| crystal | symmetry | case | method | remark | result |
|---|---|---|---|---|---|
| Co(cyclo[C(CHCH3)CHCHCHCH]) adsorbed on Co/Si-terminated CoSi2(110) | - | - | r2SCAN+rVV10//rev-vdW-DF2 | the same calculation in rev-vdW-DF2 missed its lab check; the surface itself rearranges | formation energy relative to Co(s), CH₄(g) and H₂(g) 6.26 eV |
| bare Pt(111) | - | surface Pt atom (bonded to H and 9 Pt, and to Si of the adsorbate; 0.2 Å above the adsorbate-free surface's top heavy atom; one of 2 alike) beside reacted SiH2Cl2 (split into Cl2Si (on Pt) and 2 × H (on Pt)), coverage 0.94 per nm² | PBEsol ΔSCF on r2SCAN+rVV10 geometries | its lab check passed, but had no case like this; other products may be lower | Pt 4f7/2 core-level binding energy (CLBE, Fermi-level reference, aligned to one measured peak) 71.59 eV; platinum 4f7/2 core-electron binding energy shift (ΔCEBE) from the same level in the substrate 0.52 eV |
| 2H-MoS2 (P63/mmc) with Sb on 2.08% of the S sites (7.7×10²⁰ cm⁻³) | - | bulk layered crystal, periodic array of neutral dopants, at the undoped r2SCAN+rVV10 lattice, no spin-orbit coupling | LAK on r2SCAN+rVV10 geometries | not checked against measurements | band velocity renormalization v/v_undoped at the Fermi surface (corrected for Brillouin-zone folding) 0.87; unfolded-band spectral weight at kF 80 %; fraction of the band's weight on antimony at the Fermi surface 6.8 %; replaced-atom character of the undoped band at the Fermi surface 0.6 % |
| alpha-Al₂O₃ | R3̄c, rhombohedral | Hf_Al-C_O associate, charge state -1 | r2SCAN meta-GGA | - | partial charge q from Bader analysis of one O atom 3.1 Å away from the defect center, the higher in signed value of 2 types there -1.61 e; average Bader charge of 2 O atoms 3.2 Å from the defect center -1.68 e; Bader charge of one O atom 3.6 Å from the defect center -1.68 e; Bader charge of one O atom 3.7 Å from the defect center -1.68 e |
| amorphous InGaZnO₄ after 7.7 per nm² O-to-2 F replacements on the bare surface | - | recoil ejection of In from the surface, outward normal kick of 8.822 eV, In site with 2 In-O and 4 In-F bonds to the surface, 1.78 Å down from the uppermost atom, 1.16 nm² surface cell at 0 K, one trajectory | r2SCAN molecular dynamics | may be off, as the trajectory didn't conserve energy well; a learned potential made the glass | θ of ejected InF₃ (from the normal, on clearing the surface) 18 deg; translational kinetic energy of InF₃ parallel to the surface at the moment of escape 0.05 eV; kinetic energy of InF₃ in its center-of-mass frame as it clears the surface 0.83 eV; E_kin of the slab at the instant the ejected InF₃ clears the surface 1.05 eV; largest substrate-atom displacement u_max at the instant the emitted InF₃ gets clear 0.98 angstrom |
| HfO₂ (polar orthorhombic, No. 29) doped with Al on 6.25% of cation sites and H on 3.12% of anion sites | - | fully relaxed Hf₃₀Al₂O₆₂H₂ supercell, one special quasi-random structure | r2SCAN meta-GGA | not checked against measurements | mean high-frequency relative permittivity 4.66 |
| GaP | - | V_Ga-Te_P associate, charge +1, spin 3/2, about C3v symmetry, nucleus: P with 4 Ga at 2.36 Å, 3.79 Å from the atom with the most spin, mean of 6 alike | PBEsol on HSE06 geometries | the ground state is unsure; not a gapped ground state in this method | atomic spin population (Voronoi partitioning) 0.049 electrons |
| Rh | Fm-3m | cleavage through a sheet of Ir on Rh sites in the (111) plane, 4.0 Ir per nm² or 1 per 4 primitive cells of the plane, neutral cell, cut between atomic planes 2.19 Å apart | r2SCAN meta-GGA | not checked against measurements | change in unrelaxed cleavage energy per Ir atom with respect to the pristine crystal 0.16 eV; theoretical cohesive strength for rigid-block separation 35.9 GPa; relative change in maximum cleavage stress compared with the pristine crystal 4.0 % |
| iridium interstitial in amorphous GeS₂ | - | defect charge +1, energetically preferred site of each cell, arithmetic mean over cells | r2SCAN meta-GGA | a learned potential made the glass; the guest binds to a flaw of the glass in some cells | Bader partial charge of iridium 0.04 e; total magnetic moment 0.0 μB |
| Ca dissolved interstitially in a-Si:H with 10% H | - | in charge state +2, mean value across supercells | r2SCAN+rVV10 on r2SCAN geometries | not checked against measurements; a learned potential made the glass; a saddle is unconfirmed; a lower path may be missing | diffusion barrier for 10 Å of travel starting at the global-minimum site 2.32 eV |
| tetragonal Ti₂CN | I4₁/amd, tetragonal | vacancy-mediated migration of vanadium, ordered compound, not a random alloy, X_Ti–V_Ti pair (X = migrating atom) | PBEsol on r2SCAN geometries | not checked against measurements; activation energies built on it missed their lab check | migration barrier in all three dimensions 4.45 eV; energy of the highest solute–vacancy exchange transition state above the lowest-energy solute–vacancy pair 4.45 eV |
| fluorinated (110)-oriented rutile SnO₂ with surface F densities of 4.7 nm⁻² (terminal) and 4.7 nm⁻² (bridging) | - | surface Sn atom (bonded to 5 O, and to O of the adsorbate; 1.9 Å below the adsorbate-free surface's top heavy atom) beside reacted MoO2Cl2 (turned into Cl2FMoO2 (with F from the slab, on F and Sn)), adsorbate coverage of 0.78 per nm² | r2SCAN on r2SCAN+rVV10 geometries | other products may be lower | initial-state Bader charge of Sn (no core hole) 2.58 e; Bader charge on Sn in the core-hole state, including the charge of the hole 2.89 e |